formula & symmetry & case & functional & remark & result & experiment \\
\hline
ordered Ta$_{0.5}$Nb$_{0.5}$B & No. 38 & - & AM05 & - & electronic DOS in a window of about ±0.2 eV centered on the Fermi energy 0.220 states/eV per atom; Fermi-surface average of v$_{F}$ 6.151 10⁵ m/s & - \\
Pb1 S1 Se1 Zn1 & No. 123 & external pressure of 2 GPa & r2SCAN+D3(BJ) & - & electronic DOS in a window of about ±0.2 eV centered on the Fermi energy 0.185 states/eV per atom; Fermi-surface average of v$_{F}$ 7.564 10⁵ m/s & - \\
In1 N2 P1 & No. 156 & - & r2SCAN & - & electronic DOS in a window of about ±0.2 eV centered on the Fermi energy 0.208 states/eV per atom; Fermi-surface average of v$_{F}$ 5.204 10⁵ m/s & - \\
ordered Mo$_{0.25}$W$_{0.75}$ & No. 40 & - & LDA (VWN) & doubtful & electronic DOS in a window of about ±0.2 eV centered on the Fermi energy 0.447 states/eV per atom & - \\
Ru2 Ta1 Ti1 & No. 123 & - & PBE & - & electronic DOS in a window of about ±0.2 eV centered on the Fermi energy 0.827 states/eV per atom; Fermi-surface average of v$_{F}$ 2.989 10⁵ m/s & - \\
S2 V1 & - & two-dimensional crystal & LDA & - & electronic DOS in a window of about ±0.2 eV centered on the Fermi energy 0.767 states/eV per atom & - \\
Sr2NbSnO6 & I4/m & - & r2SCAN & - & electronic DOS in a window of about ±0.2 eV centered on the Fermi energy 0.168 states/eV per atom & - \\
Ti & Fm-3m & - & PBEsol & - & electronic DOS in a window of about ±0.2 eV centered on the Fermi energy 1.647 states/eV per atom; Fermi-surface average of v$_{F}$ 3.575 10⁵ m/s; arithmetic mean of the Voigt and Reuss shear moduli 37.25 GPa; Young's modulus (Voigt–Reuss–Hill average) 100.8 GPa; elastic constant C$_{11}$ 140.1 GPa; elastic constant C$_{12}$ 101.6 GPa & Ti (P63/mmc): shear modulus 43 GPa (approximate); Ti (hcp, P63/mmc): Young's modulus 110 GPa \\